HISS predicts that O vacancy with added S near the amorphous SiO2/amorphous InGaZnO4 interface (model 2) (2.3 angstroms inside the InGaZnO4 (amorphous) from interface 1) (remark: one site in one model; includes a wider rearrangement of the stack; the same calculation in HSE06 missed its lab check) has a +2/0 trap level above the valence band edge of amorphous InGaZnO4 of 1.93 eV.

DFT (r2SCAN) predicts that O vacancy near the amorphous Al2O3/amorphous InGaZnO4 interface (mixed Al/In coordination (2 Al, 2 In), 0.4 Å inside a-Al2O3 from interface 2) (remark: one site in one model; one charge is only metastable; the same calculation in HSE06 missed its lab check) has a +1/0 trap level above the valence band edge of amorphous InGaZnO4 of 1.67 eV.

DFT (r2SCAN) gives an O vacancy near the interface of amorphous HfO2 on amorphous InGaZnO4 (1.4 Å into the amorphous InGaZnO4 from interface 1, at a site bonded to 1 Ga + 2 Zn) (remark: one site in one model; one charge is only metastable; the glass itself may hold the carrier; includes a wider rearrangement of the stack; the carrier is trapped on other atoms nearby; not converged with the cell's size; a lower structure may be missing; the same calculation in HSE06 missed its lab check) a +2/0 trap level above the valence band edge of amorphous InGaZnO4 of 2.33 eV.